DFT results

- TaN in No. 187, boron trapped by the tantalum vacancy, B uptake from B₂H₆ with H₂ evolution, at a site bordered by 2 N, counting the cost of creating the vacancy by moving one Ta to its elemental phase: RPBE on rescaled r2SCAN geometries (remark: not checked against measurements) solution energy (without zero-point energy) 4.72 eV, solution energy (with zero-point energy from r2SCAN) 4.42 eV